Calculated properties

Zr<sub>2</sub>Sn(211) (space group I4/mcm) by r2SCAN+rVV10 -> surface energy σ 1.80 J/m^2
Ti<sub>2</sub>MnOs(331) (space group Fm-3m) by r2SCAN -> electron work function 4.16 eV
AgTa<sub>3</sub>O<sub>8</sub> (space group Ibam) by HSE06 -> calculated VBM–CBM gap 3.71 eV
Na6SrBr8 (space group Fm-3m) by r2SCAN+rVV10 -> magnetic moment 0.00 μ_B/atom
bismuth pentafluoride (BiF<sub>5</sub>) (space group I4/m), Te-on-Bi substitution by the study of a defect in HSE06 (with r2SCAN+rVV10's lattice and size correction) -> deepest defect energy level above the VBM or below the CBM, whichever is closer (DFT-HSE06) 0.70 eV, HSE06 dopant donor ionization energy E<sub>C</sub> − E<sub>D</sub> 0.70 eV
χ-WCo<sub>3</sub>(0001) by RPBE -> COOH adsorption energy (RPBE) -1.18 eV, HCOO adsorption energy (RPBE) -1.48 eV, RPBE adsorption energy difference (COOH minus HCOO) 0.299 eV
Mg3NiO4 (space group Pm-3m) by r2SCAN+U -> volume per atom 9.3 Å³/atom
HfTeSe (space group P2<sub>1</sub>/m) by r2SCAN+rVV10 -> magnetic moment 0.00 μ_B/atom
Sr<sub>2</sub>Ir<sub>3</sub>O<sub>8</sub> (space group R-3m), neutral missing O atom by r2SCAN -> total magnetic moment change ΔM upon vacancy formation -0.06 Bohr magnetons
Mg<sub>24</sub>Al<sub>15</sub>SbN<sub>32</sub> (space group P1), no spin by r2SCANh -> calculated VBM–CBM gap 2.29 eV
MgBeTe<sub>2</sub>(102) (space group I-42d) by r2SCAN (remark: on (102), next to Be and Te, at a higher saddle than the lowest, with the bond at 1.33 Å) -> r2SCAN transition-state energy for H<sub>2</sub> dissociation 1.27 eV
CaPd4Au8 (space group I4/mmm) by r2SCAN -> shear elastic modulus 32 GPa, modulus of elasticity 89 GPa